Calculated properties

When the tetragonal SiB4Se4 (001) surface [I-4] is calculated with r²SCAN, the surface energy is 0.80 J/m².
When the orthorhombic Be2Ge3O8 (001) surface [Pmn21] is calculated with r²SCAN (remark: perhaps lowered by a distortion), the surface energy is 1.36 J/m².
When the (110) surface of SrSc2Se4 [P2/m] is calculated with r2SCAN+rVV10, the surface energy is 0.66 J/m².
When the tetragonal LiSrAgSiS4 (100) surface [I-4] is calculated with r2SCAN+rVV10, the surface energy is 0.55 J/m².
When the trigonal Mg6B2N (0001) surface [P-3m1] is calculated with r²SCAN, the surface energy is 0.66 J/m².
We ran r2SCAN+rVV10 on the triclinic Au2Sb2TeSe (11-1) surface [P-1] and found that its surface energy is 0.48 J/m².
We ran r2SCAN+rVV10 on the tetragonal Mo2Tc (111) surface [P42/mmc] and found that its surface energy is 3.57 J/m².
We ran r²SCAN on the tetragonal Zr5Zn4 (101) surface [I4/mmm] and found that its surface energy is 1.92 J/m².
We ran r²SCAN on the tetragonal BaCaAl8 (100) surface [P4/mmm] and found that its surface energy is 0.82 J/m².
We ran r²SCAN on the trigonal K2F (01-11) surface [P-3m1] and found that its surface energy is 0.09 J/m².
When the (101) surface of Zn2GaPN4 [I-4] is calculated with r²SCAN (remark: may be polar), the surface energy is 2.32 J/m².
We ran r²SCAN on the tetragonal ScSbO4 (100) surface [I41md] and found that its surface energy is 1.11 J/m².
When the orthorhombic SrFe2O4 (110) surface [Cmc21] is calculated with r²SCAN, the surface energy is 1.22 J/m².
When the trigonal CsIn2Sb2 (11-22) surface [P-3m1] is calculated with r2SCAN+rVV10, the surface energy is 0.36 J/m².
We ran r²SCAN on the tetragonal RbKNaAlH2F4 (101) surface [P42/mmc] and found that its surface energy is 0.51 J/m².
We ran r2SCAN+rVV10 on the (02-21) surface of LiY6Al3S14 [P3] and found that its surface energy is 0.86 J/m².
When the rhombohedral OsPt7BeSi3 (10-10) surface [R3m] is calculated with r²SCAN, the surface energy is 2.08 J/m².
When the tetragonal HfAl2Si (001) surface [I4/mmm] is calculated with r²SCAN, the surface energy is 1.45 J/m².
We ran r²SCAN on the tetragonal CaCo4 (103) surface [I4/mmm] and found that its surface energy is 1.61 J/m².
When the hexagonal Ba3HfTa2Se9 (10-10) surface [P63/mmc] is calculated with r2SCAN+U, the surface energy is 0.36 J/m².
When the monoclinic Ac2Te3S2 (001) surface [C2] is calculated with r²SCAN, the surface energy is 0.11 J/m².
When the monoclinic LiY2S3 (131) surface [C2/m] is calculated with r²SCAN, the surface energy is 0.58 J/m².
We ran r²SCAN on the (201) surface of β-Ta [P42/mnm] and found that its surface energy is 2.83 J/m². Measurements on Ta (Im-3m) find a mean surface energy of 2.5 J/m² (solid-vapor, at the melting point).
We ran PBEsol on the cubic BeAl3 (310) surface [Pm-3m] and found that its surface energy is 1.14 J/m².